Within DFT-r2SCAN, the (10-1) surface of Al2SiO5 (C2/c) is found to have an ionisation energy of 7.3 eV.

The (112̄0) face of boron nitride (BN) (R3m, #160) was studied in r2SCAN+rVV10, where its ionisation energy equals 6.1 eV.

a (110)-oriented Ag₆Al₈S₁₅ surface (F23, #196) was studied in r2SCAN+rVV10, where its ionisation energy equals 4.6 eV.

Within r2SCAN+rVV10, the (001) face of vanadyl molybdate (VMoO₅) (P4/n, #85) is found to have an ionisation energy of 6.5 eV.

Within DFT-r2SCAN, a (131)-oriented Ca₂CdO₃ surface (C2/m, #12) is found to have an ionisation energy of 4.5 eV.

a (111̄)-oriented Rb₃BAs₂ surface (C2/c, #15) was studied in r2SCAN+rVV10, where its ionisation energy equals 2.2 eV.

a (213̄1)-oriented MgMo₆O₁₂ surface (R3̄, #148) was studied in DFT-r2SCAN, where its ionisation energy equals 5.4 eV.

Within r2SCAN+rVV10, the (010) surface of CsRbC2O4 (P21/c) is found to have an ionisation energy of 4.4 eV.